DFT results

When HgH2PO4 [P21/c] is calculated with r2SCAN+rVV10, the formation energy is -1.53 eV/atom.